Crystal  Space group  Case  Functional  Remark  Substitution energy [eV]
La5Pb3C  P63/mcm, no. 193  N_C defect, 1 of 4 replaced  BEEF-vdW  doubtful: it includes the strain energy of another functional's geometry  -2.34
B11 TiAu  -  Ag_Au defect, 1 of 16 replaced  r2SCAN+SOC  doubtful: it includes the strain energy of another functional's geometry  0.85